Simulation summary

orthorhombic NaNiPO4 (space group Fdd2) / HSE / largest atomic moment 1.74 μB / magnetisation 0.00 T / lead of parallel spins over the best other order -6 meV per magnetic atom
Co3Bi (space group P-3) / r2SCAN+rVV10 (remark: the magnetic order is undecided) / largest atomic moment 1.95 μB / magnetisation 0.94 T / size of the spin polarisation at Fermi level 47 % / lead of parallel spins over the best other order 0.0 meV per magnetic atom
rhombohedral SrMg3In (space group R3m) / r²SCAN / largest atomic moment 0.33 μB / magnetisation 0.02 T / size of the spin polarisation at Fermi level 11 %
Ni2PdO4 (space group Cmmm) / r2SCAN+U / largest atomic moment 1.68 μB / magnetisation 0.00 T / lead of parallel spins over the best other order -91 meV per magnetic atom
rhombohedral CoPtGa2Te6 (space group R3) / r2SCAN+rVV10 (remark: the magnetic order is undecided) / largest atomic moment 0.05 μB / magnetisation 0.01 T / size of the spin polarisation at Fermi level 0.00 % / lead of parallel spins over the best other order -1 meV per magnetic atom
tetragonal GdV (space group P4/nmm) / r²SCAN / largest atomic moment 7.32 μB / magnetisation 1.88 T / size of the spin polarisation at Fermi level 26 %
cubic La2NbAg (space group Fm-3m) / r²SCAN / largest atomic moment 2.02 μB / magnetisation 0.00 T / size of the spin polarisation at Fermi level 0.00 % / lead of parallel spins over the best other order -22 meV per magnetic atom
MnAl2Sn (space group P1) / r²SCAN / largest atomic moment 3.40 μB / magnetisation 0.00 T / size of the spin polarisation at Fermi level 0.00 % / lead of parallel spins over the best other order -64 meV per magnetic atom
monoclinic LaRuSiO5 (space group C2/c) / HSE / largest atomic moment 0.54 μB / magnetisation 0.00 T / lead of parallel spins over the best other order -115 meV per magnetic atom
rhombohedral Sc4Fe2NiBe (space group R-3m) / GGA-PBEsol / largest atomic moment 1.23 μB / magnetisation 0.16 T / size of the spin polarisation at Fermi level 31 % / lead of parallel spins over the best other order 13 meV per magnetic atom
tetragonal Sr2Gd2O5 (space group P4/mmm) / r²SCAN / largest atomic moment 6.77 μB / magnetisation 0.00 T / lead of parallel spins over the best other order -2 meV per magnetic atom
monoclinic Cu3O4 (space group P2_1) / r2SCAN+U / largest atomic moment 0.61 μB / magnetisation 0.00 T / lead of parallel spins over the best other order -36 meV per magnetic atom
monoclinic CrPoBr (space group P2_1/m) / r2SCAN+rVV10 / largest atomic moment 3.34 μB / magnetisation 0.00 T / lead of parallel spins over the best other order -43 meV per magnetic atom
trigonal HfZr3Re6Zn2 (space group P3m1) / r²SCAN (remark: the magnetic order is undecided) / largest atomic moment 0.17 μB / magnetisation 0.01 T / size of the spin polarisation at Fermi level 2 % / lead of parallel spins over the best other order 0.0 meV per magnetic atom
Cr2SnSe5 (space group C2) / r2SCAN+rVV10 (remark: the magnetic order is undecided) / largest atomic moment 2.92 μB / magnetisation 0.10 T / lead of parallel spins over the best other order -9 meV per magnetic atom
rhombohedral Cu2MnSn3O8 (space group R-3m) / r2SCAN+U (remark: the magnetic order is undecided) / largest atomic moment 4.26 μB / magnetisation 0.00 T / size of the spin polarisation at Fermi level 0.00 % / lead of parallel spins over the best other order -4 meV per magnetic atom
monoclinic Ba2BiCoO5 (space group P2_1) / r2SCAN+U / largest atomic moment 2.72 μB / magnetisation 0.00 T / lead of parallel spins over the best other order -4 meV per magnetic atom
tetragonal CoGeS3 (space group P4_2/mnm) / r²SCAN / largest atomic moment 2.20 μB / magnetisation 0.00 T / lead of parallel spins over the best other order -138 meV per magnetic atom
triclinic Yb2CuGe4O12 (space group P-1) / r2SCAN+U (remark: the magnetic order is undecided) / largest atomic moment 0.95 μB / magnetisation 0.14 T / lead of parallel spins over the best other order -5 meV per magnetic atom
tetragonal YFeSi (space group P4/nmm) / r²SCAN / largest atomic moment 2.76 μB / magnetisation 0.63 T / size of the spin polarisation at Fermi level 20 % / lead of parallel spins over the best other order 7 meV per magnetic atom
Ca2Pd2O5 (space group P42/m) / r²SCAN / largest atomic moment 0.47 μB / magnetisation 0.20 T / size of the spin polarisation at Fermi level 99 % / lead of parallel spins over the best other order 8 meV per magnetic atom
monoclinic Sr3Nb2As4 (space group C2/m) / r²SCAN (remark: the magnetic order is undecided) / largest atomic moment 0.24 μB / magnetisation 0.00 T / size of the spin polarisation at Fermi level 0.00 % / lead of parallel spins over the best other order -1 meV per magnetic atom
trigonal ZnNiFeGaO5 (space group P3m1) / r2SCAN+U / largest atomic moment 3.98 μB / magnetisation 0.00 T / lead of parallel spins over the best other order -46 meV per magnetic atom
trigonal MgNb3Fe8 (space group P3m1) / r²SCAN (remark: the magnetic order is undecided) / largest atomic moment 2.56 μB / magnetisation 1.13 T / size of the spin polarisation at Fermi level 30 %